Simulation summary

fluorite-type SiO2; GGA-PBE; density: 4.152 g/cm^3; mean distance to the closest neighbouring atom: 1.984 angstrom; unit-cell edge length a: 4.581 angstrom; minimum Si–neighbor distance d_min: 1.984 angstrom; vs experiment: SiO2 (low-tridymite): density = 2.26 g/cm³ (298 K)
TiVC2 (space group Imma, no. 74); GGA-PBE; density: 5.320 g/cm^3; mean distance to the closest neighbouring atom: 2.112 angstrom; unit-cell edge length a: 6.004 angstrom; cell length b: 8.501 angstrom; c: 6.009 angstrom
Zn3As2S2Cl8 (space group C2/m, no. 12), at p = 1 GPa; GGA-PBEsol; density: 3.547 g/cm^3; mean distance to the closest neighbouring atom: 2.336 angstrom; shortest Cl–neighbor distance in the first coordination shell: 2.279 angstrom; largest Cl–ligand distance in the first coordination shell: 2.883 angstrom; volume change: -19.61 %
BaSrHf2O6 (space group R3m, no. 160); GGA-PBEsol; density: 8.037 g/cm^3; mean distance to the closest neighbouring atom: 2.230 angstrom; unit-cell edge length a: 5.829 angstrom; c: 14.28 angstrom; mean bond length between the Hf site and its 6 nearest neighbours: 2.061 angstrom
face-centered cubic Pd, +1% (001) biaxial strain; GGA-PBEsol; density: 12.09 g/cm^3; mean distance to the closest neighbouring atom: 2.733 angstrom; shortest Pd–neighbor distance in the first coordination shell: 2.733 angstrom; largest Pd–ligand distance in the first coordination shell: 2.767 angstrom; lattice strain perpendicular to the (001) planes: -1.497 %; vs experiment: unstrained Pd (cubic, Fm-3m): density = 12 g/cm³ (293 K)
LiNbO3 (space group C2/m); LDA; density: 4.315 g/cm^3; mean distance to the closest neighbouring atom: 1.961 angstrom; unit-cell edge length a: 4.974 angstrom; cell length b: 9.532 angstrom; c: 4.927 angstrom; β (conventional cell): 103.0 °; vs experiment: LiNbO3 (trigonal, R3c): density = 4.65 g/cm³
TaVO5 (space group P2/m, no. 10); GGA-PBE; density: 5.635 g/cm^3; mean distance to the closest neighbouring atom: 1.846 angstrom; unit-cell edge length a: 7.081 angstrom; cell length b: 3.732 angstrom; c: 7.363 angstrom; β (conventional cell): 109.1 °
La3ScO6 (space group P3m1, no. 156); LDA; density: 6.452 g/cm^3; mean distance to the closest neighbouring atom: 2.278 angstrom; unit-cell edge length a: 3.787 angstrom; c: 11.55 angstrom; mean bond length between the Sc site and its 4 nearest neighbours: 2.150 angstrom
TaRe3S6Te2 (space group P-6m2); PBE+D3(BJ); density: 8.654 g/cm^3; mean distance to the closest neighbouring atom: 2.492 angstrom; unit-cell edge length a: 3.280 angstrom; c: 24.44 angstrom; mean bond length between the Re site and its 6 nearest neighbours: 2.502 angstrom
L12 AgAu3, +0.5% (001) biaxial strain; GGA-PBEsol; density: 17.17 g/cm^3; mean distance to the closest neighbouring atom: 2.874 angstrom; shortest Au–neighbor distance in the first coordination shell: 2.874 angstrom; largest Au–ligand distance in the first coordination shell: 2.892 angstrom; lattice strain perpendicular to the (001) planes: -0.740 %
TaWTiN3 (space group P-62c, no. 190); GGA-PBEsol; density: 11.96 g/cm^3; mean distance to the closest neighbouring atom: 2.044 angstrom; unit-cell edge length a: 5.090 angstrom; c: 5.626 angstrom
Pt6CuAl (space group P4/mmm, no. 123); GGA-PBEsol; density: 18.22 g/cm^3; mean distance to the closest neighbouring atom: 2.727 angstrom; unit-cell edge length a: 3.860 angstrom; c: 7.711 angstrom; mean bond length between the Pt site and its 12 nearest neighbours: 2.728 angstrom